Simulation summary

compound & symmetry & system & theory & work function [eV] & experiment \\
\hline
Y2Bi2O & C2/m & (201) surface & r²SCAN+rVV10 & 4.15 & - \\
BiNiO3 & P21/c & (111) surface & r²SCAN+rVV10 & 5.65 & - \\
Ag2TeSe2 & C2/m & (11-1) surface & r²SCAN+rVV10 & 4.91 & - \\
BaPt5Ge2 & Immm & (110) surface & r2SCAN meta-GGA & 3.62 & - \\
Ti3Pt2Zn & P-3m1 & (11-20) surface & r2SCAN meta-GGA & 4.18 & - \\
Nb5Ge & Cmmm & (100) surface & r2SCAN meta-GGA & 4.45 & - \\
TaW7 & P4/mmm & (113) surface & r²SCAN+rVV10 & 4.57 & - \\
dysprosium (Dy) & P63/mmc & (20-21) surface & r²SCAN+rVV10 & 3.36 & Dy (A3 (hcp), P63/mmc): work function 3.09 eV (thermionic) \\
Hf3C2N & P-3m1 & (10-13) surface & r2SCAN meta-GGA & 3.41 & - \\
Sr3Mg7Ga4 & Immm & (130) surface & r2SCAN meta-GGA & 3.27 & - \\
SrGaGe & P63/mmc & (11-28) surface & r2SCAN meta-GGA & 3.47 & - \\
YGe3 & Cmcm & (150) surface & r2SCAN meta-GGA & 3.93 & - \\
YCoGa3Ge & Cmcm & (111) surface, treated as non-magnetic & r2SCAN meta-GGA & 3.86 & - \\
La3Cu2 & R-3 & (11-20) surface & r2SCAN meta-GGA & 2.71 & - \\
Sr4CdTl3 & I4/mmm & (114) surface & DFT (PBEsol) & 2.97 & - \\
NaAu4In2 & I4/mmm & (001) surface & r2SCAN meta-GGA & 4.30 & - \\
β-Mn-type W3Al2C & - & (110) surface & r2SCAN meta-GGA & 4.40 & - \\
Pd6Si & Cmcm & (100) surface & r2SCAN meta-GGA & 4.52 & - \\
HfTi4N & C2/c & (100) surface & DFT (PBEsol) & 3.74 & - \\
TbFeB & Pnma & (101) surface & r2SCAN meta-GGA & 2.65 & - \\
YGe2 & Cmmm & (061) surface & DFT (PBEsol) & 4.26 & - \\
triiron silicide (Fe3Si) & I-42m & (110) surface & r2SCAN meta-GGA & 4.54 & - \\
Y2Co3Al9 & Cmcm & (010) surface, treated as non-magnetic & r2SCAN meta-GGA & 3.35 & - \\
ThIr2Ge2 & P4/nmm & (112) surface & r2SCAN meta-GGA & 4.15 & - \\
Ba2Sr3Pd & Cmcm & (010) surface & DFT (PBEsol) & 2.59 & - \\
CdSn2As2 & R-3m & (10-14) surface & r²SCAN+rVV10 & 4.56 & - \\
Tb5Tl3 & I4/mcm & (112) surface & r2SCAN meta-GGA & 3.25 & - \\
Sc2Al & P63/mmc & (10-12) surface & r2SCAN meta-GGA & 3.66 & - \\
LaIrGe2 & Cmcm & (111) surface & r2SCAN meta-GGA & 4.04 & - \\
Y6MnBi2 & P-62m & (10-10) surface & r2SCAN meta-GGA & 3.29 & - \\
Ti2Cu & I4/mmm & (103) surface & r2SCAN meta-GGA & 4.24 & - \\
Y4NiS3 & P2/c & (121) surface, no spin & r2SCAN meta-GGA & 2.97 & - \\